First-principles data

| compound | system | theory | remark | segregation energy from a substitutional site in bulk RuAl (negative if bound) (most stable site) [eV] |
|---|---|---|---|---|
| Cu on the Al site at the coincidence interface between RuAl(110) and Si-terminated 3C-SiC(111) | one solute atom per 1.64 nm², matched at 13:20 surface cells, rotated by 16.1°, SiC strained by 0.8% and -1.3% | DFT-r2SCAN | not checked against measurements; an idealized interface, with no sites tried inside the SiC; the host has moments that may be an artifact | -0.91 |